formula & space group & case & functional & remark & result \\
\hline
LiSnS$_2$ & R$\bar{3}$m & $\mathrm{v_{Li}}$ (q = 0) defect, 28-atom cell, from the pure elements & r2SCAN & - & formation energy 1.93 eV \\
Co$_8$Ga & I4/mmm & $\mathrm{Zn_{Co}}$ defect (next to 11 Co and 1 Ga), 4.17% Zn & r2SCAN & - & density of states within about 0.4 eV of the Fermi level 0.734 states/eV per atom; spin polarisation near the Fermi level -63.34 %; net spin moment of the cell 39.49 μB; largest spin moment on one atom 1.806 μB \\
Y$_2$IrNi & P2$_1$/m & - & HSE06 & - & density of states within about 0.2 eV of the Fermi level 0.433 states/eV per atom \\
In$_3$Al$_2$P$_5$ & C2/m & - & r2SCAN & without LO-TO splitting & highest zone-center phonon frequency 288 cm⁻¹ \\
EuPt$_4$In & F$\bar{4}$3m & $\mathrm{K_{Eu}}$ defect, 1 in 4 & MACE-MPA-0 (machine-learned potential) & - & substitution energy 2.82 eV \\
Pb$_7$Se$_2$Te$_5$ & P$\bar{1}$ & $\mathrm{Sb_{Pb}}$ defect (site 1 of 4), 1 in 14 & r2SCAN & - & substitution energy 1.72 eV \\
GdMnSi & P4/nmm & - & PBEsol & - & density of states within about 0.4 eV of the Fermi level 0.842 states/eV per atom; spin polarisation near the Fermi level -19.91 %; largest spin moment on one atom 6.906 μB \\
HfTiSi & P31m & - & LDA & - & density of states within about 0.4 eV of the Fermi level 0.701 states/eV per atom \\
Na2CdSTe & P3m1 & (11-20) surface, 9.1 Å film & r2SCAN & - & electron affinity 2.60 eV \\
HgZn$_4$S$_3$Te$_2$ & R3m & - & SevenNet-l3i5 (machine-learned potential) & without LO-TO splitting & highest zone-center phonon frequency 299 cm⁻¹ \\
Sr$_2$HfTiO$_6$ & C2/m & $\mathrm{Sn_{Ti}}$ defect, 1 in 4 & r2SCAN+rVV10 & - & substitution energy 4.68 eV \\
InSn$_2$ & I4/mmm & (001) face, 22.1 Å film & WC & - & density of states within about 0.2 eV of the Fermi level 0.526 states/eV per atom \\